Computed values

- ordered CdSe₀.₅Te₀.₅ (#156): PBE atomic volume 33.1 Å^3/atom